We ran DFT-HSE06 on C incorporated on the O sublattice in cuprite (red copper oxide) and found that its donor level (+1/0) above E_v is 0.10 eV, its donor level (+1/0) below E_c is 1.93 eV, its acceptor level (0/-1) above E_v is 0.89 eV, its acceptor level (0/-1) below E_c is 1.13 eV, its double acceptor level (-1/-2) above E_v is 1.78 eV and its double acceptor level (-1/-2) below E_c is 0.25 eV. When a neutral B vacancy in Ta3B2 (P4/mbm, no. 127) (B-rich limit) is calculated with DFT-r2SCAN, the defect formation energy is 3.61 eV. When a (001)-oriented Bi4Ta2O11 surface (P-1, no. 2) (outermost layer half a layer of O, subsurface O) is calculated with DFT-r2SCAN, the outward relaxation of surface O atoms relative to the slab center is 0.06 Å. When Cl at an interstitial site in anatase (titanium(IV) oxide) is calculated with DD-RSH-CAM, the transition level (+3/+1) above E_v is 2.48 eV, the transition level (+3/+1) below E_c is 2.17 eV, the donor level (+1/0) above E_v is 2.98 eV, the donor level (+1/0) below E_c is 1.66 eV, the acceptor level (0/-1) above E_v is 3.07 eV and the acceptor level (0/-1) below E_c is 1.58 eV. We ran r²SCAN with HSE06 band edges on an O vacancy in orthorhombic strontium zirconium trioxide (Pnma, no. 62) (4c site (0.48, 0.25, 0.57), most favorable growth conditions for this defect) (remark: further charges may be stable) and found that its defect formation enthalpy with the Fermi energy at midgap is -1.69 eV. When Nb incorporated on the Zr sublattice in K2ZrGe2O7 (C2/c, no. 15) is calculated with DFT-HSE06, the donor level (+1/0) above E_v is 4.04 eV, the donor level (+1/0) below E_c is 1.90 eV, the transition level (0/-3) above E_v is 5.17 eV and the transition level (0/-3) below E_c is 0.77 eV. We ran r²SCAN+rVV10 with HSE06 band edges on antisite Te on the Cl sublattice in GaTeCl (Pnnm, no. 58) (Δμ at the growth limit of lowest defect ΔH_f) and found that its defect formation energy of the +3 charge state for E_F at the valence band edge is 0.50 eV, its defect formation energy of the +2 charge state for E_F at the valence band edge is 0.16 eV, its defect formation energy of the +1 charge state for E_F at the valence band edge is 0.29 eV, its defect formation energy of the 0 charge state for E_F at the valence band edge is 1.12 eV and its defect formation energy of the -1 charge state for E_F at the valence band edge is 2.73 eV. We ran r²SCAN with HSE06 band edges on Er incorporated on the Tb sublattice in Tb3ONSe2 (C2/m, no. 12) (most favourable growth environment for this defect, position 4i, (x, y, z) = (0.39, 0, 0.06)) and found that its defect formation enthalpy with the Fermi energy at midgap is 0.12 eV. When Rb vacancy in RbH2PO3 (P21/c) (site 4e at 0.4 0.24 0.49) is calculated with r²SCAN with HSE06 band edges (remark: further charges may be stable), the zero-phonon energy for electron capture at a centre of charge 0 is 5.71 eV, the E_rel (e⁻ capture at q = 0) is 1.68 eV, the avg. phonon energy (e⁻ capture at q = 0) is 91 meV, the classical barrier for nonradiative electron capture in the 0 charge state is 2.42 eV, the photoluminescence peak energy for radiative recombination of a conduction-band electron with the defect in charge state 0 is 4.03 eV and the FWHM at 300 K of the luminescence from electron capture by a centre of charge 0 is 0.95 eV. We ran DFT-r2SCAN on a (10-10)-oriented NiIrF6 surface (P-31c, no. 163) (outermost layer NiF4, subsurface Ir2F4) and found that its outward relaxation of surface F atoms relative to the slab center is 0.03 Å and its outward relaxation of surface Ni atoms relative to the slab center is -0.28 Å. When a (210)-oriented NbNiAs surface (Pnma, no. 62) (outermost layer As, subsurface Nb) is calculated with DFT-r2SCAN, the isotropic surface stress f (tensile positive) is 3.3 N/m. We ran DFT-r2SCAN on a (010)-oriented Mg5Al7O16 surface (P2/m, no. 10) (outermost layer Mg3AlO4, subsurface 2 O) and found that its work function φ is 5.47 eV. When a (0001)-oriented LaZn5 surface (P6/mmm, no. 191) (outermost layer LaZn2, subsurface 3 Zn) is calculated with DFT-r2SCAN, the work function φ is 3.71 eV. When a (110)-oriented V5Ge3 surface (I4/mcm, no. 140) (outermost layer half a layer of Ge, subsurface 2 V) is calculated with DFT-r2SCAN, the surface energy σ is 2.00 J/m2. We ran DFT-r2SCAN on Si_i migration in zincblende zinc monosulfide (F-43m, no. 216) (charge state 0) (remark: At the highest saddle the closed shell isn't the lowest electronic state) and found that its 3D migration barrier is 0.75 eV. When a (100)-oriented TbV4Fe8 surface (I4/mmm, no. 139) (outermost layer V, subsurface Fe) is calculated with DFT-r2SCAN, the work function φ is 4.26 eV. We ran r²SCAN+rVV10 on vacancy-ordered double perovskite cesium hexabromoplatinate(IV) and found that its atomic volume is 33.0 Å³ per atom. We ran DFT-HSE06 on the (110) surface of AgAl5S8 (F-43m) (ending in S (out of AlS2) over AlS (out of AlS2) and AgAl3S4, from the bulk band edges) and found that its CBM depth below vacuum is 3.85 eV. We ran r²SCAN+rVV10 with HSE06 band edges on N incorporated on the Te sublattice in Ag2Al2Te3S (C2, no. 5) (2a site at (0, 0.7, 0)) and found that its acceptor level (0/-1) above E_v is 0.07 eV and its acceptor level (0/-1) below E_c is 2.09 eV. When Al at an interstitial site in cubic yttrium sesquioxide (Ia-3, no. 206) (Δμ at the growth limit of lowest defect ΔH_f) is calculated with r²SCAN with HSE06 band edges (remark: further charges may be stable), the defect formation energy of the +3 charge state for E_F at the valence band edge is -8.89 eV. We ran DFT-r2SCAN on a (0001)-oriented Ca2Ni7 surface (R-3m, no. 166) (outermost layer Ni, subsurface Ca) and found that its work function φ is 3.29 eV. We ran DFT-r2SCAN on a (11-20)-oriented Sc2Co12P7 surface (P-6, no. 174) (outermost layer Co, subsurface ScP (out of Sc2P), Co and P) and found that its work function φ is 4.03 eV. When F incorporated on the S sublattice in Cu2CdGeSeS3 (Cm, no. 8) (2a site at (0.89, 0, 0.75)) is calculated with r²SCAN with HSE06 band edges, the transition level (+1/-1) above E_v is 0.88 eV and the transition level (+1/-1) below E_c is 0.53 eV. We ran DFT-HSE06 on a Cu vacancy in BaCu2SnS4 (barium copper tin sulfide) (P3_121, no. 152) and found that its acceptor level (0/-1) above E_v is 0.07 eV and its acceptor level (0/-1) below E_c is 1.53 eV.